According to PBEsol, Pb substituting for In in Ag6InSn (P4/mmm) (1 in 4) has a substitution energy E_sub of 0.65 eV.
At the PBE level, the ZrSiO4(100) surface (I-4m2) (5.6 Å slab) shows a computed VBM–CBM gap of 3.10 eV. In the lab, bulk ZrSiO4 (phase not stated) shows a band gap of 6.5 eV (approximate).
According to PBE, LiDyS2 (R-3m) has a computed VBM–CBM gap of 0.00 eV.
According to PBE, the rock-salt GaN(001) surface (Fm-3m) (12.8 Å slab) has an ionization energy of 4.69 eV. Measurements on GaN (P63mc) find an ionisation energy of 7.5 eV (p-type; sum of electron affinity and band gap).